Calculated properties

compound  system  theory  result
α-quartz silica  Sn_Si-S_O pair, charge -1, spin 1/2, about C1 symmetry, nucleus: O with 1 Si at 1.58 Å and 1 Sn at 1.98 Å, 1.98 Å from the atom with the most spin  HSE06  isotropic hyperfine interaction with the oxygen-17 nucleus -36.9 MHz; electron–nuclear dipolar coupling constant T for ¹⁷O (A∥ = A_iso + 2T) -5.63 MHz; nuclear quadrupole coupling constant of ¹⁷O -4.48 MHz; EFG asymmetry (V_xx − V_yy)/V_zz 0.58; local spin population from Voronoi analysis 0.035 electrons; l = 0 projected spin population in the atom's PAW sphere 0.004 electrons
B1 magnesium oxide  Ti_Mg-Ga_Mg pair, charge -1, spin 1, about C2v symmetry, nucleus: O with 5 Mg at 2.05 to 2.15 Å and 1 Ga at 2.18 Å, 4.56 Å from the atom with the most spin, mean of 2 alike  DD-PBE0 on HSE06 geometries  isotropic hyperfine interaction with the oxygen-17 nucleus 6.04 MHz; electron–nuclear dipolar coupling constant T for ¹⁷O (A∥ = A_iso + 2T) 0.54 MHz; nuclear quadrupole coupling constant of ¹⁷O -0.76 MHz; local spin population from Voronoi analysis -0.008 electrons